Calculated properties

| Compound | Case | Functional | Remark | Result |
|---|---|---|---|---|
| an isolated pair of neutral Li and Co atoms | lowest electronic state found, relative to the separate atoms | scalar-relativistic Hartree-Fock | not checked against measurements | pair potential V(r) at r = 0.07 Å 10052.8 eV; pair potential V(r) at r = 0.1 Å 5909.3 eV; pair potential V(r) at r = 0.125 Å 4144.2 eV; pair potential V(r) at r = 0.15 Å 3046.7 eV; pair potential V(r) at r = 0.2 Å 1776.5 eV; pair potential V(r) at r = 0.25 Å 1098.2 eV |
| an isolated pair of neutral Fe and Zr atoms | lowest electronic state found, relative to the separate atoms | scalar-relativistic Hartree-Fock | not checked against measurements | pair potential V(r) at r = 0.25 Å 10599.8 eV; pair potential V(r) at r = 0.3 Å 6967.3 eV; pair potential V(r) at r = 0.35 Å 4629.3 eV; pair potential V(r) at r = 0.4 Å 3220.5 eV; pair potential V(r) at r = 0.45 Å 2313.7 eV; pair potential V(r) at r = 0.5 Å 1688.6 eV |
| two-atom system of uncharged Be and Ir in free space | pair energy minus the sum of the isolated-atom energies, lowest state found | scalar-relativistic Hartree-Fock | not checked against measurements; lacks spin-orbit coupling, which matters here | pair potential V(r) at r = 0.7 Å 162.3 eV; pair potential V(r) at r = 0.8 Å 97.33 eV; pair potential V(r) at r = 0.9 Å 59.37 eV; pair potential V(r) at r = 1 Å 36.94 eV; pair potential V(r) at r = 1.1 Å 23.46 eV; pair potential V(r) at r = 1.2 Å 14.86 eV |
| an isolated pair of neutral Ar and Zr atoms | lowest electronic state found, relative to the separate atoms | scalar-relativistic LDA | not checked against measurements | pair potential V(r) at r = 0.25 Å 7826.3 eV; pair potential V(r) at r = 0.3 Å 5138.5 eV; pair potential V(r) at r = 0.35 Å 3580.2 eV; pair potential V(r) at r = 0.4 Å 2533.8 eV; pair potential V(r) at r = 0.45 Å 1799.2 eV; pair potential V(r) at r = 0.5 Å 1315.1 eV |
| two-atom system of uncharged Li and Ge in free space | pair energy minus the sum of the isolated-atom energies, lowest state found | scalar-relativistic MP2 | not checked against measurements | pair potential V(r) at r = 0.07 Å 11630.9 eV; pair potential V(r) at r = 0.1 Å 6807.1 eV; pair potential V(r) at r = 0.125 Å 4742.3 eV; pair potential V(r) at r = 0.15 Å 3448.0 eV; pair potential V(r) at r = 0.2 Å 1966.2 eV; pair potential V(r) at r = 0.25 Å 1209.3 eV |
| two-atom system of uncharged Li and Na in free space | pair energy minus the sum of the isolated-atom energies, lowest state found | scalar-relativistic CCSD(T) | not checked against measurements | pair potential V(r) at r = 0.05 Å 6909.8 eV; pair potential V(r) at r = 0.07 Å 4445.1 eV; pair potential V(r) at r = 0.1 Å 2684.7 eV; pair potential V(r) at r = 0.125 Å 1902.0 eV; pair potential V(r) at r = 0.15 Å 1403.3 eV; pair potential V(r) at r = 0.2 Å 829.4 eV |
| two-atom system of uncharged Ca and Bi in free space | pair energy minus the sum of the isolated-atom energies, lowest state found | scalar-relativistic LDA | not checked against measurements; lacks spin-orbit coupling, which matters here | pair potential V(r) at r = 1.8 Å 8.621 eV; pair potential V(r) at r = 2 Å 3.146 eV; pair potential V(r) at r = 2.2 Å 0.494 eV; pair potential V(r) at r = 2.4 Å -0.879 eV; pair potential V(r) at r = 2.6 Å -1.599 eV |
| two-atom system of uncharged O and Kr in free space | pair energy minus the sum of the isolated-atom energies, lowest state found | scalar-relativistic r2SCAN | not checked against measurements | pair potential V(r) at r = 0.45 Å 825.3 eV; pair potential V(r) at r = 0.5 Å 612.6 eV; pair potential V(r) at r = 0.6 Å 357.5 eV; pair potential V(r) at r = 0.7 Å 214.6 eV; pair potential V(r) at r = 0.8 Å 126.8 eV; pair potential V(r) at r = 0.9 Å 73.87 eV |
| two-atom system of uncharged He and Pd in free space | pair energy minus the sum of the isolated-atom energies, lowest state found | scalar-relativistic Hartree-Fock | not checked against measurements | pair potential V(r) at r = 0.3 Å 813.5 eV; pair potential V(r) at r = 0.35 Å 563.8 eV; pair potential V(r) at r = 0.4 Å 396.1 eV; pair potential V(r) at r = 0.45 Å 282.6 eV; pair potential V(r) at r = 0.5 Å 205.0 eV; pair potential V(r) at r = 0.6 Å 113.3 eV |
| two-atom system of uncharged Be and Mg in free space | pair energy minus the sum of the isolated-atom energies, lowest state found | scalar-relativistic PBE0 | not checked against measurements | pair potential V(r) at r = 0.6 Å 101.7 eV; pair potential V(r) at r = 0.7 Å 62.55 eV; pair potential V(r) at r = 0.8 Å 40.78 eV; pair potential V(r) at r = 0.9 Å 28.19 eV; pair potential V(r) at r = 1 Å 20.52 eV; pair potential V(r) at r = 1.1 Å 15.52 eV |
| an isolated pair of neutral Mn and Re atoms | lowest electronic state found, relative to the separate atoms | scalar-relativistic Hartree-Fock | not checked against measurements | pair potential V(r) at r = 0.3 Å 10314.8 eV; pair potential V(r) at r = 0.35 Å 6853.3 eV; pair potential V(r) at r = 0.4 Å 4645.6 eV; pair potential V(r) at r = 0.45 Å 3236.1 eV; pair potential V(r) at r = 0.5 Å 2319.1 eV; pair potential V(r) at r = 0.6 Å 1258.7 eV |
| an isolated pair of neutral Sb and Bi atoms | lowest electronic state found, relative to the separate atoms | scalar-relativistic PBE0 | not checked against measurements; lacks spin-orbit coupling, which matters here | pair potential V(r) at r = 1.2 Å 155.3 eV; pair potential V(r) at r = 1.3 Å 101.6 eV; pair potential V(r) at r = 1.4 Å 66.98 eV; pair potential V(r) at r = 1.5 Å 44.19 eV; pair potential V(r) at r = 1.6 Å 28.87 eV; pair potential V(r) at r = 1.8 Å 11.21 eV |
| two-atom system of uncharged He and Se in free space | pair energy minus the sum of the isolated-atom energies, lowest state found | scalar-relativistic LDA | not checked against measurements | pair potential V(r) at r = 0.7 Å 54.60 eV; pair potential V(r) at r = 0.8 Å 31.69 eV; pair potential V(r) at r = 0.9 Å 18.46 eV; pair potential V(r) at r = 1 Å 10.83 eV; pair potential V(r) at r = 1.1 Å 6.426 eV; pair potential V(r) at r = 1.2 Å 3.904 eV |
| an isolated pair of neutral Ni and Zr atoms | lowest electronic state found, relative to the separate atoms | scalar-relativistic PBE0 | not checked against measurements | pair potential V(r) at r = 2 Å -1.951 eV |
| two-atom system of uncharged Fe and Ge in free space | pair energy minus the sum of the isolated-atom energies, lowest state found | scalar-relativistic ωB97M-V | not checked against measurements | pair potential V(r) at r = 1.2 Å 37.93 eV; pair potential V(r) at r = 1.3 Å 23.27 eV; pair potential V(r) at r = 1.4 Å 14.13 eV; pair potential V(r) at r = 1.5 Å 8.392 eV; pair potential V(r) at r = 1.6 Å 4.778 eV; pair potential V(r) at r = 1.8 Å 0.470 eV |
| two-atom system of uncharged K and Re in free space | pair energy minus the sum of the isolated-atom energies, lowest state found | scalar-relativistic r2SCAN | not checked against measurements; lacks spin-orbit coupling, which matters here | pair potential V(r) at r = 1 Å 142.3 eV; pair potential V(r) at r = 1.1 Å 91.18 eV; pair potential V(r) at r = 1.2 Å 59.71 eV; pair potential V(r) at r = 1.3 Å 39.70 eV; pair potential V(r) at r = 1.4 Å 26.38 eV; pair potential V(r) at r = 1.5 Å 17.50 eV |
| an isolated pair of neutral Sr and Ru atoms | lowest electronic state found, relative to the separate atoms | scalar-relativistic LDA | not checked against measurements | pair potential V(r) at r = 0.3 Å 10093.8 eV; pair potential V(r) at r = 0.35 Å 6811.8 eV; pair potential V(r) at r = 0.45 Å 3416.8 eV; pair potential V(r) at r = 0.5 Å 2444.1 eV; pair potential V(r) at r = 0.6 Å 1357.9 eV; pair potential V(r) at r = 0.7 Å 812.7 eV |
| two-atom system of uncharged Pd and Ba in free space | pair energy minus the sum of the isolated-atom energies, lowest state found | scalar-relativistic LDA | not checked against measurements | pair potential V(r) at r = 1.4 Å 38.17 eV; pair potential V(r) at r = 1.5 Å 22.57 eV; pair potential V(r) at r = 1.6 Å 12.51 eV; pair potential V(r) at r = 1.8 Å 1.898 eV; pair potential V(r) at r = 2 Å -2.277 eV; pair potential V(r) at r = 2.2 Å -3.709 eV |
| two-atom system of uncharged Te and La in free space | pair energy minus the sum of the isolated-atom energies, lowest state found | scalar-relativistic PBE0 | not checked against measurements | pair potential V(r) at r = 1.4 Å 75.28 eV; pair potential V(r) at r = 1.5 Å 52.41 eV; pair potential V(r) at r = 1.6 Å 36.34 eV; pair potential V(r) at r = 1.8 Å 16.11 eV; pair potential V(r) at r = 2 Å 4.832 eV; pair potential V(r) at r = 2.2 Å -0.831 eV |
| two-atom system of uncharged Sn and Pb in free space | pair energy minus the sum of the isolated-atom energies, lowest state found | scalar-relativistic ωB97M-V | not checked against measurements; lacks spin-orbit coupling, which matters here | pair potential V(r) at r = 2 Å 3.365 eV; pair potential V(r) at r = 2.2 Å 0.193 eV; pair potential V(r) at r = 2.4 Å -1.266 eV |
| two-atom system of uncharged Ne and As in free space | pair energy minus the sum of the isolated-atom energies, lowest state found | scalar-relativistic ωB97M-V | not checked against measurements | pair potential V(r) at r = 1.6 Å 4.785 eV; pair potential V(r) at r = 1.8 Å 2.913 eV; pair potential V(r) at r = 2 Å 1.829 eV; pair potential V(r) at r = 2.2 Å 0.978 eV; pair potential V(r) at r = 2.4 Å 0.512 eV; pair potential V(r) at r = 2.6 Å 0.262 eV |
| two-atom system of uncharged Xe and Tl in free space | pair energy minus the sum of the isolated-atom energies, lowest state found | scalar-relativistic r2SCAN | not checked against measurements; lacks spin-orbit coupling, which matters here | pair potential V(r) at r = 3.25 Å 0.032 eV; pair potential V(r) at r = 3.5 Å -0.037 eV |
| two-atom system of uncharged As and Tl in free space | pair energy minus the sum of the isolated-atom energies, lowest state found | scalar-relativistic ωB97M-V | not checked against measurements | pair potential V(r) at r = 0.8 Å 589.0 eV; pair potential V(r) at r = 0.9 Å 361.7 eV; pair potential V(r) at r = 1 Å 223.5 eV |
| an isolated pair of neutral Sr and Ba atoms | lowest electronic state found, relative to the separate atoms | scalar-relativistic PBE0 | not checked against measurements | pair potential V(r) at r = 1.4 Å 68.28 eV; pair potential V(r) at r = 1.5 Å 48.93 eV; pair potential V(r) at r = 1.6 Å 35.50 eV; pair potential V(r) at r = 1.8 Å 18.78 eV; pair potential V(r) at r = 2 Å 9.969 eV; pair potential V(r) at r = 2.2 Å 5.385 eV |
| two-atom system of uncharged C and Cl in free space | pair energy minus the sum of the isolated-atom energies, lowest state found | scalar-relativistic ωB97M-V | not checked against measurements | pair potential V(r) at r = 0.1 Å 7738.3 eV; pair potential V(r) at r = 0.125 Å 5445.9 eV; pair potential V(r) at r = 0.15 Å 4038.4 eV; pair potential V(r) at r = 0.2 Å 2449.3 eV; pair potential V(r) at r = 0.25 Å 1585.5 eV; pair potential V(r) at r = 0.3 Å 1062.6 eV |
| an isolated pair of neutral Sc and I atoms | lowest electronic state found, relative to the separate atoms | scalar-relativistic Hartree-Fock | not checked against measurements | pair potential V(r) at r = 2 Å 3.143 eV; pair potential V(r) at r = 2.2 Å -0.179 eV; pair potential V(r) at r = 2.4 Å -1.946 eV |
| two-atom system of uncharged K and Bi in free space | pair energy minus the sum of the isolated-atom energies, lowest state found | scalar-relativistic CCSD(T) | not checked against measurements; lacks spin-orbit coupling, which matters here | pair potential V(r) at r = 1.8 Å 11.30 eV; pair potential V(r) at r = 2 Å 5.768 eV; pair potential V(r) at r = 2.2 Å 3.028 eV; pair potential V(r) at r = 2.4 Å 1.412 eV; pair potential V(r) at r = 2.6 Å 0.355 eV; pair potential V(r) at r = 2.8 Å -0.348 eV |
| two-atom system of uncharged K and Ir in free space | pair energy minus the sum of the isolated-atom energies, lowest state found | scalar-relativistic CCSD(T) | not checked against measurements | pair potential V(r) at r = 0.9 Å 227.8 eV |
| two-atom system of uncharged Co and W in free space | pair energy minus the sum of the isolated-atom energies, lowest state found | scalar-relativistic MP2 | not checked against measurements; lacks spin-orbit coupling, which matters here; less sure, as one determinant describes the pair poorly | pair potential V(r) at r = 2 Å -0.468 eV |
| two-atom system of uncharged Ne and Y in free space | pair energy minus the sum of the isolated-atom energies, lowest state found | scalar-relativistic PBE0 | not checked against measurements | pair potential V(r) at r = 1.8 Å 2.625 eV; pair potential V(r) at r = 2 Å 1.243 eV; pair potential V(r) at r = 2.2 Å 0.660 eV; pair potential V(r) at r = 2.4 Å 0.372 eV; pair potential V(r) at r = 2.6 Å 0.231 eV; pair potential V(r) at r = 2.8 Å 0.148 eV |
| an isolated pair of neutral Al and Xe atoms | lowest electronic state found, relative to the separate atoms | scalar-relativistic ωB97M-V | not checked against measurements | pair potential V(r) at r = 0.6 Å 790.3 eV; pair potential V(r) at r = 0.7 Å 487.1 eV; pair potential V(r) at r = 0.8 Å 304.4 eV; pair potential V(r) at r = 0.9 Å 197.8 eV; pair potential V(r) at r = 1 Å 134.4 eV; pair potential V(r) at r = 1.1 Å 94.71 eV |
| two-atom system of uncharged Be and I in free space | pair energy minus the sum of the isolated-atom energies, lowest state found | scalar-relativistic PBE0 | not checked against measurements | pair potential V(r) at r = 0.45 Å 650.7 eV; pair potential V(r) at r = 0.5 Å 494.6 eV; pair potential V(r) at r = 0.6 Å 292.7 eV; pair potential V(r) at r = 0.7 Å 178.6 eV; pair potential V(r) at r = 0.8 Å 113.5 eV; pair potential V(r) at r = 0.9 Å 75.00 eV |